formula, space group, case, method, remark, result, lab value
In4ScAl3N8, "Cm, monoclinic", -, DFT-LDA, -, harmonic average of the effective mass of holes over crystal directions 0.483 m_e, -
Co4InFeO7, "P6_3/mmc, hexagonal", -, r²SCAN, -, net magnetization 0.00 μB per atom, -
BaSrTi2O6 (BST50), "Pm, monoclinic", (100) plane strained biaxially by +0.8%, TPSS, -, computed bandgap energy 1.94 eV, "Ba0.5Sr0.5TiO3 (alloy, Pm-3m): optical gap = 3.96 eV (film)"
Pb3Ti2O7, I4/mmm, on the lattice of Pb3Zr2O7, GGA-PBEsol, doubtful, harmonic average of the effective mass of holes over crystal directions 0.656 m_e, -
TiNiZn2, "P4/mmm, tetragonal", -, GGA-PBEsol, -, unit cell dimension a 2.861 Å; length of lattice vector c 6.444 Å; density ρ 7.472 g/cm3; average nearest-neighbour interatomic distance 2.525 Å, -
CsAuF2, "R-3m, rhombohedral", -, mBJ, doubtful, harmonic average of the effective mass of holes over crystal directions 3.237 m_e, -
AgPd2AuSn2, "P3m1, trigonal", -, GGA-PBE, -, density of states within about 0.2 eV of the Fermi energy 0.328 states/eV per atom, -
Ta2NbC3, Amm2, -, GGA-PBEsol, -, density ρ 11.99 g/cm3; average nearest-neighbour interatomic distance 2.251 Å; unit cell dimension a 2.858 Å; b-axis lattice constant 3.026 Å; length of lattice vector c 15.72 Å; mean distance d_avg of the 6 nearest atoms from the C site 2.257 Å, -
TaW6Mo, "P2/m, monoclinic", (001) plane strained biaxially by -2%, GGA-PBEsol, -, distance from Ta to its farthest first-shell neighbor 2.821 Å; εzz (z normal to the (001) plane) 1.924 %, -
Nb3Mo3AgAl, "Pmm2, orthorhombic", -, r²SCAN, -, unit cell dimension a 5.095 Å; b-axis lattice constant 5.112 Å; length of lattice vector c 5.072 Å; density ρ 8.818 g/cm3; average nearest-neighbour interatomic distance 2.559 Å; shortest Mo nearest-neighbour distance 2.437 Å, -
ZnWO4, -, "sheet, -1% biaxial strain in its plane", HSE, -, computed bandgap energy 5.14 eV, -
Pt6GeSi2, "P-6, hexagonal", uniaxial strain ε = +2% along [0001], GGA-PBEsol, -, mean atomic volume 14.7 Å³/atom, -
ordered Hg0.5Zn0.5S, "P3m1, trigonal", uniaxial strain ε = +3% along [11-20], SevenNet-l3i5 (machine-learned potential), without LO-TO splitting, highest optical phonon frequency at Γ 306 cm^-1, -
CuZn3O4, "P3m1, trigonal", -, GGA-PBE, -, density of states within about 0.2 eV of the Fermi energy 0.422 states/eV per atom; degree of spin polarisation around EF -38.04 %; largest local magnetic moment (spin contribution) 0.250 μB, -
HfZr2N3, P-3m1, +2.25% uniaxial strain along [0001], GGA-PBEsol, -, density of states within about 0.2 eV of the Fermi energy 0.312 states/eV per atom, -
SnPbSeTe, "P4/mmm, tetragonal", -, r²SCAN, -, density ρ 7.073 g/cm3; average nearest-neighbour interatomic distance 3.138 Å; unit cell dimension a 4.463 Å; length of lattice vector c 6.276 Å; mean distance d_avg of the 6 nearest atoms from the Pb site 3.150 Å, -